First-principles data

## free-standing (101)-oriented anatase TiO₂ film (I41/amd, 4 cation layers thick), 2×1 cell, with 1 × (O replaced by 2 Cl) on each face per 39 Å² cell
one-shot HSE06 on r2SCAN+rVV10 orbitals and geometries results
remark: not checked against measurements; these methods wrongly put other TiO2 phases below rutile
E_rel (ref. bulk P42/mnm rutile + free HCl + free H₂O, T = 0 K): -4.8 meV per cation
ΔE_bulk of the parent crystal vs. rutile (P42/mnm): -90.5 meV per cation